α-quartz silica, H–vacancy defect pair (Hᵢ–V_O), charge 0, spin 1/2, about C1 symmetry, nucleus: O with 2 Si at 1.61 Å, 3.85 Å from the atom with the most spin / r2SCAN on HSE06 geometries (remark: this charge is never the stable one) / electric quadrupole interaction constant eQV_zz/h of O-17: -5.09 MHz / net unpaired spin inside the atomic Voronoi polyhedron: 0.007 electrons